{"compound": "self-trapped holes (a peroxide at charge +2) in amorphous In-Ga-Zn oxide (In:Ga:Zn = 1:4:1)", "method": "r²SCAN", "remark": "a learned potential made the glass; not checked against measurements, and a related check on crystals missed", "standard deviation among valence-band-edge sites of the +2/0 charge-state transition level [eV]": 0.23, "VBM-referenced (+2/0) transition level standard deviation over sites at the upper edge of the valence band [eV]": 0.24}
{"compound": "self-trapped holes (a peroxide at charge +2) in amorphous In-Ga-Zn oxide (In:Ga:Zn = 4:2:3)", "method": "DD-PBE0", "remark": "a learned potential made the glass; not checked against measurements, and a related check on crystals missed", "standard deviation among valence-band-edge sites of the +2/0 charge-state transition level [eV]": 0.17, "VBM-referenced (+2/0) transition level standard deviation over sites at the upper edge of the valence band [eV]": 0.15}
{"compound": "self-trapped holes (a peroxide at charge +2) in amorphous Ga-Zn oxide (Ga:Zn = 1:2)", "method": "r²SCAN", "remark": "a learned potential made the glass; not checked against measurements, and a related check on crystals missed", "standard deviation among valence-band-edge sites of the +2/0 charge-state transition level [eV]": 0.24, "VBM-referenced (+2/0) transition level standard deviation over sites at the upper edge of the valence band [eV]": 0.26}